Simulation summary

When a vacancy of C next to a vacancy of Si in 4H-SiC [P63mc] (4H polytype, charge 0, spin 1, on the hexagonal site of Si and the quasi-cubic site of C, about Cs symmetry, nucleus: C with 3 Si at 1.83 Å, with the most spin, mean of 3 alike) is calculated with HSE06 (remark: the ground state is unsure), the isotropic HFCC for ¹³C is 68.5 MHz, the dipolar part of the ¹³C hyperfine interaction, (A∥ − A_iso)/2 is 23.0 MHz, the N↑ − N↓ in the atom's Voronoi cell is 0.532 electrons, the N_s↑ − N_s↓ in the atom's PAW sphere is 0.028 electrons and the p-projected spin magnetization within the atom's PAW sphere is 0.264 electrons.
When Cl_C in cubic C [Fd-3m] (charge -2, spin 1/2, about Cs symmetry, nucleus: C with 4 C at 1.53 to 1.54 Å, 3.73 Å from the atom with the most spin, mean of 2 alike) is calculated with HSE06, the isotropic HFCC for ¹³C is 17.1 MHz, the dipolar part of the ¹³C hyperfine interaction, (A∥ − A_iso)/2 is 1.10 MHz, the N↑ − N↓ in the atom's Voronoi cell is 0.010 electrons, the N_s↑ − N_s↓ in the atom's PAW sphere is 0.002 electrons and the p-projected spin magnetization within the atom's PAW sphere is 0.005 electrons.